{"formula": "CaTi2GeO6", "sg": "Fm-3m", "case": "at 9 GPa", "xc": "LDA", "computed Eg [eV]": 2.00}
{"formula": "WNiAl3", "sg": "I4mm", "case": "under 2.5 GPa pressure", "xc": "PBE", "computed Eg [eV]": 0.00}
{"formula": "SiSn3Se8", "sg": "Cmmm", "case": "at 1 GPa", "xc": "PBEsol", "computed Eg [eV]": 0.00}
{"formula": "LaLuY2O6", "sg": "Pm", "case": "-2% uniaxial strain along [010]", "xc": "HSE06", "computed Eg [eV]": 5.39}